{"compound": "MgRh4B4", "space_group": "P42/nmc", "method": "r²SCAN", "calculated E_gap [eV]": 0.00}
{"compound": "Li4MgPoO6", "space_group": "C2", "method": "HSE06", "calculated E_gap [eV]": 3.46}
{"compound": "Y2ScHfN4", "space_group": "P2/m", "method": "r²SCAN", "calculated E_gap [eV]": 0.00}
{"compound": "CaCoNi2Ga4", "space_group": "R-3m", "method": "r²SCAN", "calculated E_gap [eV]": 0.00}
{"compound": "CuIrF6", "space_group": "P-1", "method": "HSE06", "calculated E_gap [eV]": 2.06}
{"compound": "LaCo4Ga6", "space_group": "P-6m2", "method": "r²SCAN", "calculated E_gap [eV]": 0.00}
{"compound": "CsCuCdF6", "space_group": "Imma", "method": "r²SCAN", "calculated E_gap [eV]": 1.29}
{"compound": "BaEu2PtO5", "space_group": "P-4b2", "method": "HSE06", "calculated E_gap [eV]": 1.62}
{"compound": "Y2Ni4AuGe3", "space_group": "P-4m2", "method": "r²SCAN", "calculated E_gap [eV]": 0.00}
{"compound": "CsCoRhSe3", "space_group": "P21/m", "method": "HSE06", "calculated E_gap [eV]": 1.77}
{"compound": "AgMn(SeO4)2", "space_group": "C2/m", "method": "r²SCAN", "calculated E_gap [eV]": 0.65}
{"compound": "LiTl3Mn2Br9", "space_group": "P-3m1", "method": "HSE06", "calculated E_gap [eV]": 0.00}
{"compound": "Ag7V18O48", "space_group": "P1", "method": "r²SCAN+U", "calculated E_gap [eV]": 0.34}
{"compound": "Cs2Rb3Br3F2", "space_group": "I4/mmm", "method": "r²SCAN+rVV10", "calculated E_gap [eV]": 4.57}
{"compound": "Ba3Ac2UAs6", "space_group": "C2/m", "method": "HSE06", "calculated E_gap [eV]": 1.12}
{"compound": "MgMnBr6", "space_group": "P-31m", "method": "HSE06", "calculated E_gap [eV]": 1.07}